| compound | space group | case | theory | remark | result | experiment |
|---|---|---|---|---|---|---|
| PtCuAl2 | P4mm | - | EAM (force field) | doubtful: it relaxed to a cell whose proportions differ from the given one's by over 8% | shear modulus (Hill average) 43.47 GPa; Young's modulus (Hill average) 116.3 GPa; elastic constant C11 200.1 GPa; elastic constant C12 79.22 GPa; elastic constant C13 99.22 GPa; elastic constant C33 131.6 GPa | - |
| Ru2Ni3Zn | P4/mmm | - | MACE-MPA-0 (machine-learned potential) | - | bulk modulus 211 GPa | - |
| B1 neodymium monosulfide | - | - | DFT-PBE | - | density 6.053 g/cm³; mean distance to the nearest neighbour 2.892 Å; lattice constant a 5.783 Å; mean distance from the S site to its 6 nearest neighbours 2.892 Å | density 6.36 g/cm³ (cubic), a = 5.681 Å (NaCl type) |
| hexagonal tungstic oxide | P6/mmm, hexagonal | +4.5% [11-20]/[1-100] shear strain | DFT-PBE | - | mean electron effective mass 0.25 electron masses | unstrained WO3 (P21/c): electron mass 0.9 m_e (298 K, approximate value) |
| rhombohedral YSc2Al2N5 | R3m, rhombohedral | - | PET-MAD-S 1.6+D3(BJ) (machine-learned potential) | - | lowest optical phonon at the zone centre (negative if imaginary) 122.1 cm⁻¹ | - |
| monoclinic SnPtS4 | P2/m, monoclinic | - | PET-OMat-S+D3(BJ) (machine-learned potential) | without LO-TO splitting | highest zone-center phonon frequency 337 cm⁻¹ | - |
| zinc(II) selenide | - | biaxially strained by -0.5% in the (001) plane | DFT-PBEsol | - | energy relative to the unstrained cell 0.335 meV/atom; mean in-plane stress, positive in tension -0.399 GPa | - |
| hexagonal tungsten disilicide | - | - | SevenNet-0 (machine-learned potential) | - | bulk modulus 217 GPa | WSi2 (I4/mmm): bulk modulus 222 GPa |